| Crystal | Symmetry | Method | Sommerfeld constant γ [mJ/(mol K²)] |
|---|---|---|---|
| Ti3O (titanium oxide) | P6322 | PBEsol with the coupling to phonons | 13.93 |